At the RPBE level, a lone Zn adatom on a coherently strained 2 ML Zn overlayer on Cu(111) (remark: not checked against measurements; the added element's arrangement is assumed) shows an E_d (hopping, easiest direction) of 0.032 eV.